AuLa2 in No. 62 by r²SCAN -> density 8.59 g/cm3, formation energy with respect to competing phases -13 meV per atom, cohesive energy (E_coh) 4.39 eV per atom, density of states at the Fermi level 0.89 per eV per atom
Ni3S2Br2 in P63mc by r2SCAN+rVV10 -> density 5.38 g/cm3, formation energy with respect to competing phases 28 meV per atom, cohesive energy (E_coh) 3.97 eV per atom